Calculated properties

[PBE+D3(BJ)] ZrSnS2Se2 (space group No. 6): a = 5.944 Å, cell parameter along the b axis = 3.697 Å, c-axis length = 6.569 Å
[DFT-PBE] AuCuSb2(10-10) surface (space group No. 164), film 7.5 angstroms in thickness: average nearest-neighbor distance ⟨dNN⟩ = 2.662 Å, film thickness (nucleus to nucleus) = 5.964 Å, shortest interatomic distance = 2.626 Å
[DFT-PBE] AlN (space group F-43m), (110) surface, 15.5 Å film: conduction band minimum below the vacuum level = 2.8 eV; vs measured: AlN (wurtzite, P63mc): electron affinity 1.9 eV (298 K)
[r2SCAN+rVV10] alpha-SnO, antimony-on-tin substitution (Sb_{Sn}), dopant: Sb, 25%: N(E) within ~0.4 eV of EF = 0.200 states/eV per atom
[PET-OMAD-S (machine-learned potential)] Li2Ca (space group No. 227), neutral vacant lithium site (Vac_{Li}), supercell size: 24 atoms, chemical potential limit: Li-rich: defect formation enthalpy ΔHf = 0.6 eV
[DFT (r2SCAN)] Ta5MoC6 (space group C2/m), (100) surface, 14.1 Å film: E_vac − EF = 4.1 eV
[DFT-PBE] rock-salt CdO(001) surface, film 11.8 angstroms in thickness (remark: doubtful: it includes the strain energy of another functional's geometry): surface energy per unit area = 0.5 J m⁻²; vs measured: CdO (Fm-3m): mean surface energy 0.5 J/m² (rough surface enthalpy from heat of dissolution of powder, heat of solution calorimetry)
[HSE06@PBE] K2Au2GeSe4, (010) thin film, ≈10-Å-thick layer, indices in the ordered crystal's lattice basis: VBM depth below vacuum = 5.7 eV